DFT results

Within r2SCAN, static, by perturbation theory, trigonal PbB2O3F2 (space group P31m, #157) is found to have a powder-averaged static SHG coefficient of 1.75 pm/V and a largest zero-frequency second-harmonic coefficient d for co-polarized fields of 2.14 pm/V.

alpha-tin selenide was studied in r2SCAN+rVV10, where its DOS effective mass of electrons mde equals 0.43 mₑ, its m*e along the lightest axis equals 0.17 mₑ, its heaviest principal electron mass equals 0.50 mₑ, its splitting between the lowest and next conduction bands at the conduction band minimum equals 0.82 eV, its hole DOS mass equals 1.05 mₑ and its mh* along the lightest direction equals 0.24 mₑ. Experimentally, SnSe (Pnma) has a hole mass of 0.15 m_e (orthorhombic, distorted NaCl).

Ca(SCN)2 (space group C2/m) was studied in r2SCAN+rVV10, where its frequency of the softest optical mode at the Brillouin-zone center equals 77 cm^-1 and its highest Γ-point phonon frequency including LO–TO splitting equals 2145 cm^-1.

tetragonal LiSc2AuSn2 (space group P-4m2, #115) was studied in r2SCAN+rVV10, where its net spin moment equals 0.00 μB/atom.

Within PBE, orthorhombic CaZn2Se3 (space group Cmc21, #36) is found to have a formation energy from the elements of -1.05 eV per atom.

Within PBEsol with the coupling to phonons, cubic Rh4Cd3Sn (space group Im-3m, #229) is found to have a Sommerfeld coefficient of 8.48 mJ/(mol K²).

Within RPBE, calcium metaborate-I (compare: structure) is found to have an electronic band gap from the Hammer–Hansen–Nørskov (RPBE) functional of 5.25 eV.

trigonal CoGaCrS4 (space group P3m1, #156) was studied in r2SCAN+rVV10, where its maximum magnetic moment on an individual atom equals 2.73 Bohr magnetons, its magnetization equals 0.00 T and its energy change from FM to the most stable non-FM ordering equals -87 meV per magnetic atom.

Within PBEsol, tetragonal LiScIn2 (space group P4/mmm, #123) is found to have a calculated energy gap of 0.00 eV.

Within r2SCAN, orthorhombic PbHfO3 (lead hafnate) (space group Ima2, #46) is found to have an effective hole mass mh* along the direction of largest mass of 1.64 mₑ, an energy separation between the highest and second-highest valence bands at the VBM k-point of 0.56 eV, a minimum CB to CB+1 separation ΔE_min around the CBM of 1.37 eV, a smallest energy separation to the next band among states near the valence band maximum of 0.44 eV, an energy separation between the CBM and the opposite-spin conduction band edge of 0.00 eV and an absolute VBM offset between spin channels of 0.00 eV.

Within r2SCAN, tetragonal TmPd4Al (space group I4/mmm, #139) (element: Al) is found to have a mean screening shift of the Al 2p3/2 core level of 0.36 eV.

Within r2SCAN, α-gallium oxide (temperature: 300) is found to have a max. principal κL (300 K, BTE, r2SCAN) of 16.98 W/m-K, a r2SCAN BTE phonon thermal conductivity κph in the direction of poorest heat conduction at 300 K of 14.19 W/m-K, a lattice thermal conductivity anisotropy ratio κ_max/κ_min at 300 K (BTE, r2SCAN) of 1.20, an isotopically pure average lattice thermal conductivity at 300 K (r2SCAN, BTE) of 15.24 W/m-K, a r2SCAN average phonon linewidth-to-frequency ratio at 300 K of 2.0 % and a fractional contribution of intermode tunnelling to κph at T = 300 K from the phonon Boltzmann equation in r2SCAN of 4 %.